DFT results

rev-vdW-DF2 run on hexagonal PtZr6Sb2 [No. 189] finished: DOS near E_F (about ±0.2 eV) = 0.701 states/eV per atom